DFT results

PBEsol ΔSCF on r2SCAN+rVV10 geometries run on bare Au(111), Al atom (in C2H6Al; bonded to 2 C, and to 2 Au of the surface) of the adsorbed product of the step AlMe3 → AlMe2* + Me*, coverage 0.86 per nm² (remark: its lab check passed, but had no case like this; the real surface's full reconstruction is left out; its calibration, in a metal, may not carry over; the product may have lower forms) finished: EB(Al 2p3/2) (EF = 0, calibrated to one experimental line) = 72.40 eV
PBEsol ΔSCF on r2SCAN+rVV10 geometries run on bare (111)-oriented aluminum surface, surface Al atom (bonded to 9 Al, and to Co of the adsorbate; 0.1 Å above the adsorbate-free surface's top heavy atom) beside the adsorbed product of the step Co(C5H5)(CO)* → Co(C5H5)* + CO* (earlier: CoCp(CO)2 dissociates at its bond to CO), adsorbed at a surface density of 0.91 × 10¹⁴ per cm² (remark: its lab check passed, but had no case like this; the product may have lower forms) finished: EB(Al 2p3/2) (EF = 0, calibrated to one experimental line) = 72.81 eV, Al 2p3/2 BE shift from the substrate signal = 0.17 eV
PBEsol ΔSCF on r2SCAN+rVV10 geometries run on AlN(0001) surface with three F atoms per four surface Al atoms, surface Al atom (bonded to F and 3 N; 1.7 Å below the adsorbate-free surface's top heavy atom; one of 3 alike) beside intact adsorbed acetylacetone (enol), adsorbed at a surface density of 1.00 × 10¹⁴ per cm² (remark: its lab check passed, but had no case like this; the slab has an unscreened polarization field; the slab's own field lowers the top's lines by roughly 0.55 eV against the substrate's; its calibration, in a metal, may not carry over; a bond of the surface opens) finished: Al 2p3/2 BE (vs. E_vac of the adsorbate-free surface, one-point calibration to experiment) = 79.48 eV
r2SCAN ΔSCF on r2SCAN+rVV10 geometries run on SiO₂(101) (α-cristobalite, single SiOH: 4.9 nm⁻²), Al atom (in C4H10AlO3; bonded to O and C, and to 2 O of the surface) of the adsorbed product of the step O-AlEt2* + O3 → O-AlEt(OOOEt)* (earlier: AlEt3 monomer binds at O-H and loses Et as C2H6), adsorbed at a surface density of 0.61 × 10¹⁴ per cm² (remark: its lab check passed, but had no case like this; its calibration, in a metal, may not carry over; the product may have lower forms) finished: Al 2p3/2 BE (vs. E_vac of the adsorbate-free surface, one-point calibration to experiment) = 79.43 eV